Simulation summary

| Formula | Symmetry | Case | Functional | Remark | Conduction-band effective mass [mₑ] |
|---|---|---|---|---|---|
| SiC | R3m, no. 160 | sheet, 1 layer | r2SCAN+rVV10 | - | 0.37 |
| SrMo₂S₆ | C2/m, no. 12 | - | GGA-PBEsol | - | 0.33 |
| Al₅PSbAs₃ | Cm, no. 8 | - | WC | - | 0.32 |
| Hf₂SnS₅Se | Cm, no. 8 | - | rVV10 | - | 0.52 |
| CuTeSeCl | P2₁/c, no. 14 | sheet, 2 layers | r2SCAN+D3(BJ) | - | 1.86 |
| NaSbSeS | P2/m, no. 10 | - | optB88-vdW | - | 0.20 |
| BaSrIn2I6 | R3 | - | LDA | - | 0.87 |
| SrMg₃SnN₄ | Cm, no. 8 | - | r²SCAN | - | 0.21 |
| Ba₂SrLa₄O₉ | R3, no. 146 | - | GGA-PBEsol | - | 0.56 |
| AgInHfS₃ | Cmcm, no. 63 | - | GGA-PBEsol | - | 0.37 |
| KGeF2I | P21/m | - | GGA-PBEsol | doubtful | 0.34 |
| CaMgV₄O₁₀ | Amm2, no. 38 | - | r²SCAN | - | 3.14 |
| BaCaBiBr | R3̄m, no. 166 | - | HISS | doubtful | 0.57 |
| La₇YO₁₂ | Pm, no. 6 | - | r²SCAN | - | 0.86 |
| Ba2Cu2TeSe2 | P-1 | - | GGA-PBEsol | doubtful: it relaxed to a cell whose proportions differ from the given one's by over 8% | 0.54 |
| As₂Se₃ | P3̄m1, no. 164 | sheet, 2 layers | HSE06+D3 | - | 0.11 |